H2O13Ti6 (C2/m), neutral missing H atom, 42-atom cell by HSE06 => theoretical maximum gap around the Fermi energy 2.510 eV, theoretical energy separation between the highest filled and lowest empty states 2.110 eV, net spin magnetisation per cell 1 μ_B, largest local magnetic moment (spin contribution) 0.768 μ_B